Computed values

crystal, case, theory, remark, result
clean TiN(100), "reaction [C6H5O3P]H* + MoCl5 → [C6H5O3P]MoCl4* + HCl at a full inhibitor layer of phenylphosphonic acid (bound by PhPO3H2 → PC6H6O3* + ½ H2; 4.5 per nm²), less one molecule per cell,, supercell area of 1.78 nm²", r²SCAN+rVV10, "not checked against measurements; an unconfirmed saddle; the adsorbed precursor is ionized, so this holds only at about one per cell", activation barrier from the adsorbed state 2.19 eV
amorphous HfO2 with 6.7 OH/nm² after Ru(chd)(CO)3 → Ru(chd)(CO)2* + CO, "reaction Ru(chd)(CO)2* + H2 → RuH(CO)2(chd·H)* (and then RuC8H10O2 leaves to the gas), supercell area of 1.19 nm²", r²SCAN+rVV10, not checked against measurements; a higher saddle may lie on the way; a lower path may exist; one patch of a glass that a learned potential made, activation barrier from the adsorbed state 0.83 eV; ΔE_TS (vs. separated reactants) 0.73 eV
bare C54-TiSi2(001), "reaction C6H6N* + H2O → aniline + OH* at a full inhibitor layer of aniline (bound by aniline → C6H6N* + H*; 4.5 per nm²), 1.57 nm² cell", optB88-vdW//r²SCAN+rVV10, r2SCAN+rVV10 missed its lab check on layers' densities and losses; a higher saddle may lie on the way; a lower path may exist; the saddle may be that of another motion; the slab has a lower form, activation barrier from the adsorbed state 0.89 eV; ΔE_TS (vs. separated reactants) 0.08 eV
"amorphous Si3N4 with 4.3 NH2 and 4.3 NH per nm², carrying the product of N-H* + Ru(dmpd)2 → N-Ru(dmpd)* + Hdmpd", "reaction Ru(dmpd)* + H2 → RuH* + Hdmpd, 1.16 nm² cell", rev-vdW-DF2//r²SCAN+rVV10, not checked against measurements; a spin crossing wasn't calculated; its edge-sharing tetrahedra may be unusually reactive; one patch of a glass that a learned potential made; the precursor's own reaction is doubtful; the saddle covers only part of the step; the slab has a lower form, activation barrier from the adsorbed state 0.56 eV; ΔE_TS (vs. separated reactants) 0.46 eV
a-Al2O3 with a surface OH coverage of 7.2 per nm², "reaction C8H11O2Si* + H2 → C8H12O2Si + H* at a full inhibitor layer of trimethoxy(phenyl)silane (bound by SiPh(OMe)3 + H* → SiC8H11O2* + CH4O; 1.8 per nm²), supercell area of 1.11 nm²", ωB97M-V//r²SCAN+rVV10, r2SCAN+rVV10 missed its lab check on layers' densities and losses; a higher saddle may lie on the way; one patch of a glass that a learned potential made; the slab has a lower form, activation barrier from the adsorbed state 2.19 eV; ΔE_TS (vs. separated reactants) 2.07 eV
"amorphous Ta2O5 with 4.7 OH per nm², carrying the product of O-H* + MoO2(acac)2 → O-MoO2(acac)* + Hacac", "reaction MoO2(acac)* + H2 → MoHO(OH)(acac)*, 1.27 nm² cell", HSE06-D3(BJ)//r²SCAN+rVV10, not checked against measurements; one patch of a glass that a learned potential made; the precursor's own reaction is doubtful; the reference surface relaxed to a lower form; the slab has a lower form, "activation barrier from the adsorbed state 1.74 eV; ΔE_TS (vs. separated reactants) 1.60 eV; reaction energy before product desorption, relative to the separated reactants 0.74 eV"
hydroxyl-covered hexagonal La2O3(0001) (OH coverage 10.0 nm⁻²), "reaction O-H* + Ru(EtCp)2 → O-Ru(EtCp)* + EtCpH (Ru(EtCp)2 = bis(ethylcyclopentadienyl)ruthenium) at a full inhibitor layer of butanethiol (bound by BuSH + OH* → C4H9S* + H2O; 5.8 per nm²), supercell area of 1.20 nm²", optB88-vdW//r²SCAN+rVV10, "not checked against measurements; crowded by its periodic images; from a constrained structure, not a true saddle; the slab has a lower form; the surface has many forms, and lower ones may exist", activation barrier from the adsorbed state 12.74 eV
a-SiO2 with a surface OH coverage of 4.1 per nm², "reaction O-H* + Cu(hfac)2 → O-Cu(hfac)* + Hhfac (Cu(hfac)2 = bis(hexafluoroacetylacetonato)copper) at a full inhibitor layer of (dimethylamino)trimethylsilane (bound by SiMe3(NMe2) + H* → SiC3H9* + C2H7N; 2.8 per nm²), supercell area of 1.45 nm²", rev-vdW-DF2//r²SCAN+rVV10, not checked against measurements; crowded by its periodic images; one patch of a glass that a learned potential made; the slab has a lower form, activation barrier from the adsorbed state 2.32 eV
amorphous InGaZnO4 with 6.9 OH per nm², "reaction MoOCl4 → MoOCl3* + Cl*, 1.16 nm² cell", r²SCAN+rVV10, this method missed its lab check on barriers; a higher saddle may lie on the way; includes a rearrangement of the surface; one patch of a glass that a learned potential made; other bonds change too; the adsorbed molecule has a nearly broken bond; the slab has a lower form, activation barrier from the adsorbed state 0.51 eV
wurtzite-phase ZnO(0001) hydroxylated to a coverage of 5.6 bridge-bonded OH per nm², "reaction Mo(CO)6 → MoC6O6* (in which the surface's O-H bond parts), supercell area of 1.08 nm²", r²SCAN+rVV10, this method missed its lab check on barriers; the polar slab has an unscreened field, activation barrier from the adsorbed state 0.29 eV; ΔE_TS (vs. separated reactants) -0.30 eV
amorphous MoO3 with 4.1 OH per nm² (a model of molybdenum's native oxide) on which MoO2Br2 has reacted with a surface O-H* to give O-MoO2Br* and HBr, "reaction MoO2Br* + H2 → MoHO2* + HBr, supercell area of 1.46 nm²", optB88-vdW//r²SCAN+rVV10, not checked against measurements; one patch of a glass that a learned potential made; the precursor's own reaction is doubtful, "activation barrier from the adsorbed state 1.37 eV; ΔE_TS (vs. separated reactants) 1.27 eV; reaction energy before product desorption, relative to the separated reactants 1.01 eV; reaction energy between isolated reactants and isolated products 1.40 eV; overall reaction energy, separated reactants to separated products (annealed surface) 1.23 eV; reaction energy for desorption of the gaseous product 0.39 eV"
Cu(100) (clean surface), "reaction RuO4 → RuO3* + O*, supercell area of 1.01 nm²", RPBE//r²SCAN+rVV10, r2SCAN+rVV10 missed its lab check on barriers; a higher saddle may lie on the way; the path was followed in a higher electronic state, activation barrier from the adsorbed state 0.36 eV; ΔE_TS (vs. separated reactants) -0.87 eV